Within r2SCAN+rVV10, a surface O atom (bonded to H and 2 Al, and to Al of the adsorbate; donating 2 H bonds to O; 0.1 Å above the adsorbate-free surface's top heavy atom) beside intact adsorbed AlMe2(OiPr) on hydroxylated α-Al2O3(0001), with 15.3 bridging OH per nm² (coverage 0.73 per nm²) is found to have an internuclear distance of the oxygen-hydrogen bond of 0.99 angstrom, a min. O-Al bond distance of 1.91 angstrom, a distance from O to its farthest bonded Al neighbor of 2.14 angstrom, an O(surface)-Al(adsorbate) bond distance of 1.91 angstrom and a minimum d(H···A) for hydrogen bonds donated to O of 1.97 angstrom.

A surface O atom (bonded to H and Si, and to Al of the adsorbate; 0.5 Å below the adsorbate-free surface's top heavy atom) beside the adsorbed product of the step O-H* + O-AlMeCl* → (O)2AlCl* + CH4 (earlier: AlMe2Cl monomer binds at O-H and loses Me as CH4) on amorphous SiO₂ bearing 4.1 OH groups per square nanometer (at a coverage of 0.69/nm²) was studied in r2SCAN+rVV10 (remark: one small patch, and a learned potential made the glass; the surface is metastable, as it has a lower form; the product may have lower forms), where its internuclear distance of the oxygen-hydrogen bond equals 0.97 angstrom, its internuclear distance of the oxygen-silicon bond equals 1.72 angstrom and its O(surface)-Al(adsorbate) bond distance equals 1.98 angstrom.

A surface O atom (bonded to H and Hf, and to C of the adsorbate; 0.3 Å above the adsorbate-free surface's top heavy atom) beside intact adsorbed acetone on hydroxylated monoclinic HfO2(-111), with 2.3 terminal OH and 2.3 bridging OH per nm² (coverage 0.76 per nm²) was studied in r2SCAN+rVV10 (remark: a bond of the surface opens), where its internuclear distance of the oxygen-hydrogen bond equals 0.97 angstrom, its internuclear distance of the oxygen-hafnium bond equals 2.28 angstrom and its O(surface)-C(adsorbate) bond distance equals 1.53 angstrom.

Within r2SCAN+rVV10, a surface O atom (bonded to H and Ga; accepting an H bond from O; level with the surface's top heavy atom; one of 9 alike) of GaN(0001) with 75% OH and 25% H₂O on the top-layer Ga sites (remark: the slab has an unscreened polarization field; the surface is metastable, as it has a lower form) is found to have an internuclear distance of the oxygen-hydrogen bond of 0.97 angstrom, an internuclear distance of the oxygen-gallium bond of 1.85 angstrom and a H···A distance as acceptor A in O–H···A of 1.67 angstrom.

An O atom (bonded to H, and to 2 Ir of the surface) of intact adsorbed OH on bare Ir(111) (coverage 0.98 per nm²) was studied in r2SCAN+rVV10, where its internuclear distance of the oxygen-hydrogen bond equals 0.97 angstrom, its bond length between adsorbate O and surface Ir equals 2.13 angstrom and its z coordinate relative to the highest non-hydrogen atom of the slab without adsorbate equals 1.7 angstrom.

A surface O atom (bonded to H and Si, and to Mo of the adsorbate; donating an H bond to O; level with the adsorbate-free surface's top heavy atom) beside intact adsorbed MoO2Cl2 on OH/H-terminated Si(100)-(2×1) (one of each per dimer, all OH on the same side of the dimer row) (at a coverage of 0.85/nm²) was studied in r2SCAN+rVV10 (remark: at best metastable, as a reacted form is lower), where its internuclear distance of the oxygen-hydrogen bond equals 0.98 angstrom, its internuclear distance of the oxygen-silicon bond equals 1.73 angstrom, its O(surface)-Mo(adsorbate) bond distance equals 2.26 angstrom and its H···O distance as donor D in D–H···O equals 2.17 angstrom.